Simulation summary

r2SCAN+rVV10 run on orthorhombic Sb2SiS5 [P21212, orthorhombic] finished: density = 3.40 g/cm³, cohesive energy = 3.68 eV/atom
r2SCAN run on tetragonal SmMn2Si2 [I4/mmm, tetragonal] finished: density = 6.06 g/cm³, energy above competing phases = -60 meV/atom, states at Fermi level = 0.67 per eV per atom
r2SCAN+rVV10 run on orthorhombic CoRh2Sb3 [Pnma, orthorhombic], non-spin-polarized finished: density = 9.87 g/cm³, cohesive energy = 4.51 eV/atom, states at Fermi level = 0.461 per eV per atom
r2SCAN run on orthorhombic HfFeSi3 [Cmmm, orthorhombic] finished: density = 7.54 g/cm³, energy above competing phases = 161 meV/atom, cohesive energy = 5.36 eV/atom, states at Fermi level = 0.35 per eV per atom
r2SCAN run on SrTiF6 [R-3m] finished: density = 4.01 g/cm³, energy above competing phases = -72 meV/atom, cohesive energy = 5.40 eV/atom
r2SCAN+rVV10 run on orthorhombic NdAlBi2 [Cmcm, orthorhombic] finished: density = 8.34 g/cm³, energy above competing phases = 51 meV/atom, states at Fermi level = 0.28 per eV per atom
r2SCAN run on monoclinic Sc5Ni2 [C2/c, monoclinic] finished: density = 4.04 g/cm³, energy above competing phases = 10 meV/atom, cohesive energy = 4.48 eV/atom, states at Fermi level = 1.21 per eV per atom
r2SCAN+rVV10 run on monoclinic GaSb3O6 [P21/m, monoclinic] finished: density = 5.48 g/cm³, cohesive energy = 4.42 eV/atom
r2SCAN+rVV10 run on orthorhombic NdTiTe3 [Pnma, orthorhombic] finished: density = 6.57 g/cm³, energy above competing phases = 43 meV/atom, states at Fermi level = 0.09 per eV per atom
r2SCAN run on orthorhombic MnGeO4 [Pmma, orthorhombic] finished: density = 5.73 g/cm³, energy above competing phases = 2 meV/atom, cohesive energy = 4.99 eV/atom
r2SCAN+U run on hexagonal Li4FeRh5O11 [P63/mmc, hexagonal] finished: density = 6.25 g/cm³, energy above competing phases = 30 meV/atom
r2SCAN run on monoclinic LiNbFe2P2 [P21/m, monoclinic] finished: density = 5.83 g/cm³, energy above competing phases = 39 meV/atom, cohesive energy = 4.67 eV/atom, states at Fermi level = 0.38 per eV per atom
r2SCAN run on monoclinic Cu2Ru2O5 [C2, monoclinic] finished: density = 7.13 g/cm³, energy above competing phases = 68 meV/atom, cohesive energy = 4.74 eV/atom, states at Fermi level = 0.24 per eV per atom
r2SCAN run on rhombohedral Y2Fe3Ir [R-3m, rhombohedral] finished: density = 8.68 g/cm³, energy above competing phases = 49 meV/atom, cohesive energy = 5.23 eV/atom, states at Fermi level = 0.40 per eV per atom
r2SCAN+rVV10 run on trigonal InTaF8 [P-3, trigonal] finished: density = 5.63 g/cm³, energy above competing phases = 2 meV/atom, cohesive energy = 5.03 eV/atom
r2SCAN+rVV10 run on monoclinic Ag3Ga2P3 [Pm, monoclinic] finished: density = 6.13 g/cm³, energy above competing phases = 62 meV/atom, cohesive energy = 3.48 eV/atom, states at Fermi level = 0.14 per eV per atom